First-principles data

[hybrid DFT (HSE06)] baddeleyite (ZrO2), pair made of interstitial hydrogen and interstitial hydrogen (H_i–H_i), charge -1, spin 1/2, about C1 symmetry, nucleus: Zr with 7 O at 2.06 to 2.28 Å, 3.32 Å from the atom with the most spin (remark: hardly checked against measurements for such a metal; this charge is never the stable one; much of the isotropic part may be the PAW potential's error; the isotropic part is numerically unsure by about 3 MHz; the orbital term is left out, and may be large; the isotropic part lacks core polarization): ⁹¹Zr hyperfine interaction tensor eigenvalue closest to zero = 4.66 MHz, ⁹¹Zr principal hyperfine coupling constant of intermediate magnitude = 7.76 MHz, A(⁹¹Zr) principal value (largest in magnitude) = 8.84 MHz